hydroxylated m-HfO₂(1̄11) with terminal and bridging OH coverages of 2.3 and 2.3 nm⁻², surface Hf atom (bonded to 6 O, and to O of the adsorbate; 1.8 Å below the adsorbate-free surface's top heavy atom) beside intact adsorbed MoO2Cl2, coverage 0.76 per nm²
functional: r2SCAN+rVV10
shortest Hf–O bond length: 2.05 Å
longest Hf–O bond: 2.29 Å
substrate–adsorbate bond distance d(Hf–O): 2.17 Å

pristine tungsten (110) substrate, Hf atom (bonded to 4 O, and to W of the surface) of intact adsorbed Hf(OMe)4, coverage 0.88 per nm²
functional: r2SCAN+rVV10
shortest Hf–O bond length: 1.92 Å
longest Hf–O bond: 2.13 Å
hafnium–tungsten bond distance to the surface: 2.76 Å
height along the surface normal, measured from the adsorbate-free slab's topmost heavy atom: 2.4 Å

low-cristobalite SiO₂ (101) facet terminated by single silanols at 4.9/nm², Hf atom (in CHCl2HfO2; bonded to 2 O and 2 Cl, and to 2 O of the surface) of the adsorbed product of the step O-HfCl3* + HCOOH → O-HfCl2(O2CH)* + HCl (earlier: HfCl4 binds at O-H and loses Cl as HCl), coverage 0.61 per nm²
functional: r2SCAN+rVV10
remark: the product may have lower forms
shortest Hf–O bond length: 2.19 Å
longest Hf–O bond: 2.27 Å
shortest Hf–Cl bond length: 2.33 Å
longest Hf–Cl bond: 2.37 Å
shortest Hf–O_surf bond distance: 1.93 Å
largest Hf(adsorbate)–O(surface) bond distance: 2.36 Å

β-Si3N4(0001) with 6.0 F and 6.0 NH per nm², Hf atom (in C4H12HfO4; bonded to 4 O, and to F of the surface) of reacted Hf(OMe)4 (turned into C4H12FHfO4 (with F from the slab, on Si)), coverage 0.67 per nm²
functional: r2SCAN+rVV10
remark: other products may be lower
shortest Hf–O bond length: 1.91 Å
longest Hf–O bond: 2.37 Å
hafnium–fluorine bond distance to the surface: 2.00 Å
height along the surface normal, measured from the adsorbate-free slab's topmost heavy atom: 2.0 Å